Simulation summary

Within GW (G₀W₀@r2SCAN), Tl2MnBr4Cl2 (I4/mmm) is found to have a computed energy band gap of 1.92 eV.
the Ag2Al(101) surface (P4/nmm) (thickness t = 11.1 Å) was studied in HSE06, where its density of states within about 0.2 eV of the Fermi energy equals 0.270 states/eV per atom.
The V_Sn (q = 0) defect (6-fold site) in CsRbHgSn (Amm2) (pure-element reservoirs, 32-atom supercell) was studied in PBEsol (remark: doubtful), where its energy of formation equals 1.34 eV.
The V_Fe (q = 0) defect (11-fold site) in FGT (Fe3GeTe2) (P63/mmc) (pure-element reservoirs, 36-atom supercell) was studied in rVV10, where its energy of formation equals 0.23 eV.
Within PBEsol+D3(BJ), KCuH2 (C2/m) (remark: doubtful: it includes the strain energy of another functional's geometry) is found to have a ΔE_f of -0.16 eV per atom.
the Ti2MnFe(110) surface (Fm-3m) (thickness t = 4.1 Å) was studied in PBEsol+DMFT, where its largest local d moment surviving at long times in the paramagnet equals 2.452 Bohr magnetons and its largest instantaneous d-shell magnetic moment equals 2.929 Bohr magnetons.
Within optB88-vdW, a neutral Rh vacancy (5-fold site) in La2Rh3ZnP4 (P-4m2) (30-atom cell) is found to have a density of states within about 0.4 eV of the Fermi energy of 0.379 states/eV per atom.
A neutral Zn-on-Fe antisite in Y4FeZn3 (P4/mmm) (32-atom cell) was studied in r2SCAN+rVV10 (remark: doubtful), where its net spin magnetic moment per cell equals 3.912 Bohr magnetons.
The V_La (q = 0) defect (next to 3 F) in La2Se2HF (P-6m2) (supercell size: 24 atoms) was studied in LDA (remark: doubtful: the moment doesn't fit the electron count, so bands are partly filled on this k-mesh), where its net spin magnetic moment per cell equals 0.542 Bohr magnetons and its maximum spin magnetic moment on a single atom equals 0.068 Bohr magnetons.
Co2MoSi3 (R3m) was studied in vdW-DF3-opt2 (remark: doubtful: the gap is so narrow that the bands may be inverted), where its electron effective mass m* equals 1.39 mₑ.
Within BLYP+D3, the HgZn2Se2Te(11-20) surface (P3m1) (thickness t = 8.4 Å) (remark: doubtful: it includes the strain energy of another functional's geometry) is found to have a γ_surf of 0.45 J m⁻².
Within HSEsol, the BaCaZn(010) surface (C2/m) (thickness t = 8.9 Å) (remark: doubtful: it includes the strain energy of another functional's geometry) is found to have a γ_surf of 0.46 J m⁻².
iron chromium sulfide (FeCr2S4) (C2/m) was studied in r2SCAN, where its density of states within about 0.2 eV of the Fermi energy equals 0.598 states/eV per atom.
Within rev-vdW-DF2, H3SBr (R3m) is found to have a G_Hill of 8.84 GPa, a Young's modulus E in the Hill approximation of 22.49 GPa, an elastic stiffness c11 of 40.94 GPa, an elastic stiffness c12 of 13.31 GPa, an elastic stiffness c13 of 12.54 GPa and an elastic stiffness c33 of 13.70 GPa.
The Nb_Si defect in Heusler MnCo2Si (Fm-3m) (substituted fraction x = 1/8) was studied in rVV10 (remark: doubtful: it includes the strain energy of another functional's geometry), where its substitution energy equals 1.69 eV.
Within PBEsol, Hf2RuRh (P4/mmm) is found to have an elastic stiffness c13 of 174.8 GPa, an elastic stiffness c33 of 255.1 GPa, an elastic stiffness c44 of 72.88 GPa, a Voigt-Reuss-Hill Poisson ratio ν_VRH of 0.359, a longitudinal acoustic velocity (polycrystalline average) of 4.552 km/s and an aggregate shear-wave velocity V_S of 2.132 km/s.
A (010) film of MoRuNi (about 8 Å thick (on the ordered crystal's own axes), with Co for the outermost Ni) was studied in HSE06 (remark: doubtful), where its WF equals 4.55 eV.
Within r2SCAN, the Fe_P defect in Ag3PSe4 (Pmn21) (substituted fraction x = 1/4) is found to have a net spin magnetic moment per cell of 3.018 Bohr magnetons and a maximum spin magnetic moment on a single atom of 3.112 Bohr magnetons.
Within LAK, Sc4Ga2AlBN8 (P1) (remark: doubtful: it includes the strain energy of another functional's geometry) is found to have a mixing energy relative to Sc2GaAlN4 and Sc2GaBN4 in the Cm structure of 67.00 meV atom⁻¹.
Within HSEsol, a sheet of ScOBr (Pmmn) (2 layers) is found to have a computed energy band gap of 4.74 eV.
A sheet of ZrSn2Se6 (R-3) (1 layer) was studied in rVV10, where its computed minimum direct band gap equals 0.454 eV.
The (100) surface of Pb4S3Se (Pmmn) (8.4 Å film) was studied in HSE06, where its computed energy band gap equals 1.84 eV.
Within r2SCAN, the V_Al (q = 0) defect (next to 6 Al, 2 La and 4 Sc) in LaSc3Al8 (P3m1) (supercell size: 36 atoms) is found to have a density of states within about 0.4 eV of the Fermi energy of 0.591 states/eV per atom.
Within HSE06, ordered BaSrHf0.5Ti0.5S4 (Amm2) (remark: doubtful: the cell and its end members may not have kept one structure) is found to have a mixing energy relative to BaSrTiS4 and BaSrHfS4 in the I4mm structure of -0.115 meV atom⁻¹.